crystal; space group; system; functional; result
Hf4Ti3N7; R3m; C substituting for N (site 5 of 7), 14.3% C; GGA-PBEsol; density of states within about 0.4 eV of the Fermi level 0.327 states/eV per atom
rhombohedral KBr3; R-3m, no. 166; (11-20) facet, 10.6 Å film; HSE06; "mean distance to the nearest neighbour 2.727 Å; distance between the film's outermost nuclei 8.204 Å; shortest distance between two atoms 2.533 Å"